First-principles data

We ran GGA-PBEsol on the band of the bend of SiH bonded to three Si (6 modes per cell) at the reacting site after the step SiHCl3(g) → SiHCl2* + Cl* (at two bonded surface atoms (bare Si and bare Si)) on otherwise H-saturated Si(110) surface (1.3 nm² supercell) (remark: not checked against measurements; the product may have lower forms) and found that its IR band intensity per simulation cell (electric field along the surface normal) is 2.4 km/mol. When the band of the O-H stretch of OH bonded to Si (2 modes per cell) at the reacting site before the step Hf-O-H* + ZrCl4 → Hf-O-ZrCl3* + HCl (earlier: HfCl4 binds at O-H and loses Cl as HCl, then H2O replaces the grafted group's Cl with OH, releasing HCl (three times)) on hydroxylated (101) face of α-cristobalite SiO2 with 4.9 OH nm⁻² present as single silanols (1.6 nm² supercell) is calculated with GGA-PBEsol (remark: not checked against measurements; rough, from few k-points), the IR intensity per cell summed over both in-plane directions is 550 km/mol.